Simulation summary

Q: What does SevenNet-l3i5 (machine-learned potential) give for tetragonal TiHfPb2O6 (space group P4mm, no. 99)?
A: The formation energy is -2.44 eV atom⁻¹.

Q: What does PET-MAD-S 1.6 (machine-learned potential) give for hexagonal Pb6S5Se (space group P-6m2, no. 187)?
A: The formation energy is -0.57 eV atom⁻¹.